We ran AM05 on the Sc2VC2(010) surface [C2/c] (19.3 Å film) (remark: doubtful: it includes the strain energy of another functional's geometry) and found that its surface energy is 2.34 J/m².
We ran r²SCAN+D3(BJ)-ATM+SOC on Cu substituting for Zn (site 1 of 2) in beta-ZnP2 [P21/c] (1 in 8) (remark: doubtful) and found that its substitution energy is 0.47 eV.
We ran r²SCAN on molybdenum on the tantalum site in Ta2Pd [Fmmm] (1 in 18) and found that its lattice constant a is 3.615 Å, its lattice constant b is 4.286 Å, its lattice constant c is 12.89 Å, its mean distance from the doped site to its 12 nearest neighbours is 2.876 Å and its change in volume per atom is -0.534 %.
When the WZnAl2(100) surface [I-4m2] (5.5 Å film) is calculated with HSEsol, the work function is 4.41 eV.
When gold on the palladium site (next to 3 Ga, 4 Pd, 3 Sc and 1 Zr) in ScZrPd4Ga2 [P-6m2] (1 in 16) is calculated with mBEEF, the density of states within about 0.4 eV of the Fermi level is 0.522 states/eV per atom.
When BaCaRuAlO6 [F-43m] is calculated with r²SCAN+SOC (remark: not the ground state), the largest spin moment on one atom is 1.931 μB and the largest orbital moment on one atom, in size is 0.023 μB.
When the ZrTiCoPd(110) surface [P4mm] (4.2 Å film) is calculated with HISS, the work function is 3.74 eV.
We ran HSE06 on Ag2ZnF5 [Cmcm] and found that its theoretical band gap is 0.00 eV.
When the (101) surface of Co2ZnAl3 [P4/mmm] (5.5 Å film) is calculated with HSE06 (remark: doubtful), the work function is 4.07 eV.
When the Cs2VCl4Br2(101) surface [I4/mmm] (11.9 Å film) is calculated with HSE06, the theoretical band gap is 2.12 eV.
We ran TM on BaSrUNiO6 [F-43m] and found that its largest spin moment on one atom is 1.553 μB.
We ran PBEsol on the Co3Pd3Ni(11-20) surface [R3m] (6.5 Å film) and found that its density of states within about 0.2 eV of the Fermi level is 1.303 states/eV per atom, its spin polarisation near the Fermi level is -68.19 % and its largest spin moment on one atom is 1.996 μB.
When Ta3Zn2N [P4_132] is calculated with vdW-DF3-opt2, the formation energy is -0.62 eV per atom.
We ran LAK on ordered Ta1.5Nb1.5S4 [Pm] (remark: doubtful: it includes the strain energy of another functional's geometry) and found that its energy of mixing from Nb3S4 and Ta3S4 in the P63/m structure is -5.983 meV/atom.
When InSn2Te4 [I-42d] is calculated with PET-OMat-S (machine-learned potential), the volume is 35.9 Å³ per atom.
When the L12 MnNi3(311) surface [Pm-3m] (5.3 Å film) is calculated with PBEsol, the net magnetic moment is 1.35 μB per atom.
We ran PET-OMat-S (machine-learned potential) on V12Ge3As [Fm-3] and found that its shear modulus (Hill average) is 59.05 GPa, its Young's modulus (Hill average) is 157.7 GPa, its highest zone-centre vibration of the computed cell is 257.6 cm⁻¹, its energy of mixing from V3Ge and V3As in the Pm-3n structure is -4.462 meV/atom, its Poisson's ratio (Hill average) is 0.336 and its longitudinal speed of sound in a polycrystal is 5.852 km/s.
When Pd14ZnAs [Amm2] is calculated with mTASK, the density of states within about 0.4 eV of the Fermi level is 0.965 states/eV per atom.
We ran r²SCAN on K2AgAuTe2 [P-6m2] and found that its lattice constant a is 4.748 Å, its lattice constant c is 9.709 Å, its density is 5.591 g/cm³, its mean distance to the nearest neighbour is 3.048 Å and its shortest distance between two atoms is 2.741 Å.
We ran r²SCAN on a neutral germanium vacancy defect in Zr3GeN2 [P6_3/mmc] (36-atom cell, from the pure elements) (remark: doubtful) and found that its formation energy is 2.29 eV.
When the (001) surface of Ni2SnAs [Pmmn] (6.5 Å film) is calculated with LDA (remark: doubtful: it includes the strain energy of another functional's geometry), the surface energy is 1.14 J/m².
We ran PBEsol on the (100) surface of YAu3Ga2 [C2/m] (22.9 Å film) and found that its density of states within about 0.2 eV of the Fermi level is 0.376 states/eV per atom.
We ran PBEsol on the Zr4CoGa(101) surface [P4/mcc] (8.3 Å film) and found that its surface energy is 1.87 J/m².
We ran HISS on the Cd2HgTe3(010) surface [Cc] (20.7 Å film) and found that its theoretical smallest direct gap is 1.648 eV.
We ran r²SCAN+SOC on Sc3Ga4Ge2 [P-62m] (remark: doubtful: it includes the strain energy of another functional's geometry) and found that its formation energy is -0.56 eV per atom.
When Ca3La2 [R-3m] is calculated with BEEF-vdW (remark: doubtful: it includes the strain energy of another functional's geometry), the formation energy is 0.02 eV per atom.
We ran PBEsol on the (10-11) surface of ZrGe2O6 [P-31m] (12.4 Å film) and found that its surface energy is 1.14 J/m².
When Sc4ZrTaCo6 [I4/mmm] is calculated with r²SCAN, the volume is 15.6 Å³ per atom.
When the ZrNbW2N4(11-20) surface [P-6m2] (7.3 Å film) is calculated with MACE-MPA-0 (machine-learned potential), the surface energy is 1.35 J/m².
When HfTa2Nb3N6 [P-6m2] is calculated with r²SCAN, the lattice constant a is 2.986 Å and the lattice constant c is 16.74 Å.
When Pt substituting for Al in Ta3AlC2 [P63/mmc] (1 in 8) is calculated with HISS, the density of states within about 0.4 eV of the Fermi level is 0.268 states/eV per atom.
When N substituting for O (site 3 of 4) in Li2CrO4 [R-3] (1 in 24) is calculated with HSE06, the lattice constant a is 14.02 Å, the lattice constant c is 9.371 Å, the mean distance from the doped site to its nearest neighbour is 1.677 Å and the change in volume per atom is 0.729 %.